Simulation summary

crystal, system, theory, remark, "final-state energy with products adsorbed, relative to reactants at infinite separation [eV]"
bare W(110), "reaction HfCp(NMe2)3 → C11H22HfN3* + H* (by C-H scission; HfCp(NMe2)3 = (cyclopentadienyl)tris(dimethylamido)hafnium) at a full inhibitor layer of thiophene (bound by thiophene → C4H4S*; 2.7 per nm²), less one molecule per cell,, 1.48 nm² cell", optB88-vdW//r2SCAN+rVV10, not checked against measurements, -1.81